Computed values

We ran hybrid DFT (HSE06) on ZrO2 in the polar orthorhombic Pca2_1 structure with Mg replacing 3.12% of the cations and O vacancies on 1.56% (compensating) and 3.12% (uncompensated) of the O sites (no applied stress, one SQS realization with cell contents Zr31MgO61) (remark: not checked against measurements) and found that its calculated band gap (counting any defect levels) is 2.22 eV. When monoclinic (P21/c) Hf0.25Zr0.75O2 with Sc on 12.5% of the cation sites and compensating vacancies on 3.12% of the O sites (stress-free, one quasi-random Zr21Hf7Sc4O62 cell) is calculated with hybrid DFT (HSE06) (remark: not checked against measurements), the calculated band gap (counting any defect levels) is 5.06 eV. We ran DFT (LDA) on perovskite BaTiO3 with 1 Zn for Ti and 2 La for Ba in 8 formula units (lowest arrangement found, stress-free, space group Cm) (remark: not checked against measurements) and found that its calculated band gap is 1.64 eV. When layered hexagonal GaN doped with 8.33 cat% In, held flat (Ga44In4N48 SQS supercell, one configuration, coherent with wurtzite (0001) at +2% biaxial strain) is calculated with DFT-PBEsol (remark: the same calculation in HSE06 missed its lab check), the calculated band gap (counting any defect levels) is 1.42 eV. We ran DFT (LDA) on monolayer AlS (GaSe type) on monolayer PtS2, antiparallel-stacked, AbC BaaB (site order bottom to top, uppercase = anion, coherently strained layers) (remark: not checked against measurements) and found that its calculated band gap is 1.45 eV. When polar orthorhombic (Pca21) HfO2 with La on 6.25% of the cation sites and V on 6.25% of the cation sites (stress-free, one quasi-random Hf28La2V2O64 cell, uniform polarization reversal with oxygen crossing the cation planes, through Pbcm) is calculated with HSE06 on r2SCAN+rVV10 geometries, the calculated band gap (at the transition state) is 3.06 eV. We ran HSE06 on r2SCAN+rVV10 geometries on polar orthorhombic (Pca21) HfO2 with N on 3.12% of the anion sites and compensating vacancies on 1.56% of the O sites ((001) film at -2% biaxial strain, Hf32O61N2 cell, uniform polarization reversal through the tetragonal structure) and found that its calculated band gap (at the transition state) is 5.11 eV. We ran HSE06 on r2SCAN+rVV10 geometries on wurtzite AlN with Mg on 16.7% of the cation sites and Si on 16.7% of the cation sites ((0001) film at -3% biaxial strain, one quasi-random Al32Mg8Si8N48 cell, uniform polarization reversal through the layered hexagonal structure) and found that its calculated band gap (at the transition state) is 4.09 eV. When B3-type Al0.67Sc0.33N with cation-site occupancies of 2.08% Zn and 2.08% Ti (no applied stress, one SQS realization with cell contents Al30Sc16TiZnN48) is calculated with r2SCAN+rVV10 (remark: the same calculation in HSE06 missed its lab check), the calculated band gap (counting any defect levels) is 2.74 eV. We ran DFT (LDA) on the polar Pca2₁ phase of ZrO2 with 6.25 cat.% Ga and compensating vacancies on 1.56% of O sites (in-plane lattice fixed to the polar phase's (111) plane at +1% biaxial strain, most stable orientation of this phase, one Zr30Ga2O63 special quasirandom structure) (remark: not checked against measurements) and found that its calculated band gap (counting any defect levels) is 3.55 eV. When o-ZrO2 (Pca2₁, polar) (coherent with the (011) plane of the polar phase at +1% biaxial strain, in its own most stable orientation) is calculated with DFT-PBEsol (remark: not checked against measurements), the calculated band gap is 3.84 eV. We ran HSE06 on r2SCAN+rVV10 geometries on P21/c ZrO2 with S substituting for 3.12% of the anions (unstrained Zr32O62S2 supercell) (remark: not checked against measurements) and found that its calculated band gap (counting any defect levels) is 3.69 eV. We ran rev-vdW-DF2 with spin-orbit coupling on a bilayer of GaSe-type Ga2SSe (Se-Ga-Ga-S from the bottom) on GaS in AbbA BccB stacking (site order bottom to top, uppercase = anion, coherently strained layers) (remark: not checked against measurements) and found that its calculated band gap is 1.70 eV. We ran DFT-PBEsol on monoclinic HfO2, space group P21/c, with Ba on 6.25% and Ta on 12.5% of cation sites (no applied stress, one SQS realization with cell contents Hf26Ta4Ba2O64) (remark: not checked against measurements) and found that its calculated band gap (counting any defect levels) is 3.15 eV. When Sr/Ge co-substituted wurtzite AlN with cation-site fractions of 4.17% Sr and 4.17% Ge (fully relaxed, one Al44Sr2Ge2N48 SQS, lowest unconstrained polarization switching pathway found for 48 f.u.) is calculated with HSE06 on r2SCAN+rVV10 geometries, the calculated band gap (at the transition state) is 4.11 eV. We ran HSE06 on r2SCAN+rVV10 geometries on monoclinic ZrO2, space group P21/c, with Ba on 3.12% and Ta on 6.25% of cation sites (no applied stress, one SQS realization with cell contents Zr29Ta2BaO64) (remark: not checked against measurements) and found that its calculated band gap (counting any defect levels) is 4.85 eV.